Simulation summary

r2SCAN predicts that Mg3Ag5 (space group P-4m2) (no spin) has a formation energy per atom of -0.15 eV/atom.
r2SCAN+rVV10 gives a (10-1) slab of BiCs3O (space group Cm) (remark: may be polar) an E_surf of 0.30 J/m².